Simulation summary

- 4H-SiC (P63mc), Mg on Si's site next to P on C's site, 4H polytype, charge 0, Cs but nearly C3v symmetry, local vibrational mode: the 3rd highest of 4, mostly of atoms other than the defect's Mg, in a phonon gap: DFT (r2SCAN) kinetic energy fraction of the mode localized on a C neighbor at 2.52 Å from the defect Mg 0.67, squared amplitude of the normalized mass-weighted eigenvector on a Si atom close to the defect 0.06, kinetic energy fraction of the mode localized on a C neighbor at 2.02 Å from the defect Mg 0.03
- HfZrO4 (Pc), C on O's site, polar orthorhombic phase, Hf and Zr in alternate (001) planes, charge +3, at a 4-fold site of O, C1 symmetry, local vibrational mode: the highest of 2: DFT (r2SCAN) fraction of the mode's kinetic energy localized on the defect's C atom 0.60, mode kinetic energy fraction on O at 1.39 Å from the defect's C 0.22, mode kinetic energy fraction on O at 1.40 Å from the defect's C 0.17
- wurtzite GaN, defect pair of a B-for-Ga substitution and a Be interstitial defect, charge 0, C1 but nearly Cs symmetry, local vibrational mode: the 8th highest of 13, mostly of atoms other than the defect's B and Be, in a phonon gap: DFT (r2SCAN) mode kinetic energy fraction on N at 1.65 Å from the defect's Be 0.18, modal KE fraction (nearby N, higher value of 2) 0.16, normalised kinetic energy distribution (KED) weight of the N atom contributing less to the mode out of 2 nearby 0.14, KE(N)/KE(mode) for N at 1.52 Å from defect B (higher ratio of 2 such atoms) 0.12, mode kinetic energy fraction on N at 1.52 Å from the defect B atom (lower value of 2 such neighbors) 0.11, mode kinetic energy fraction on N at 1.43 Å from the defect's B 0.08
- alpha-quartz GeO2 (#152), defect pair of the O vacancy and a H interstitial defect, charge -1, C2 symmetry, local vibrational mode: the 2nd highest of 4, a bend or wag of H across its bond to O: DFT (r2SCAN) (remark: the structure may be metastable in r2SCAN) fraction of the mode's kinetic energy localized on the defect's H atom 0.93, mode kinetic energy fraction on O at 0.97 Å from the defect's H 0.03, angle between the c axis and the displacement of the defect H atom 59 degrees
- theta-Al2O3, defect pair of a N-for-O substitution and a Si-for-Al substitution, charge 0, at a 4-fold site of O, Cs symmetry, local vibrational mode: the only one, shared by the defect's N and Si: DFT (r2SCAN) fraction of the mode's kinetic energy localized on the defect's N atom 0.62, fraction of the mode's kinetic energy localized on the defect's Si atom 0.22
- wurtzite ZnO (#186), defect pair of a S-for-O substitution and the Zn vacancy, charge -2, Cs symmetry, local vibrational mode: the 2nd highest of 4 found about its light atoms, in a phonon gap: DFT (r2SCAN) fraction of the mode's kinetic energy localized on the defect's S atom 0.58, kinetic energy fraction of the mode localized on a Zn neighbor at 2.23 Å from the defect S 0.12, kinetic energy fraction of the mode localized on a Zn neighbor at 2.24 Å from the defect S 0.10, kinetic energy fraction of the mode localized on a Zn neighbor at 2.26 Å from the defect S 0.02, angle between the c axis and the displacement of the defect S atom 51 degrees
- zinc-blende InP (F-43m), Be on In's site next to P on In's site, charge -1, Cs symmetry, local vibrational mode: the 5th highest of 13 found about its light atoms: DFT (r2SCAN) (remark: further local modes may be missing; the cell may be too small; may lie within the host's longitudinal optical band) fraction of the mode's kinetic energy localized on the defect's P atom 0.20, higher of the kinetic energy distribution (KED) fractions for the 2 phosphorus atoms 2.24 Å from the defect's beryllium 0.19, kinetic-energy fraction of the mode carried by the higher-contributing of 2 P atoms 2.32 Å from the defect's P 0.09, fraction of the mode's kinetic energy on a P atom 2.32 Å from the defect P (smaller fraction of 2 such atoms) 0.08, squared amplitude of the normalised mass-weighted eigenvector on a P atom 2.24 Å from the defect Be, smaller of 2 such values 0.04, higher of the kinetic energy distribution (KED) fractions for the 2 phosphorus atoms 2.26 Å from the defect's beryllium 0.04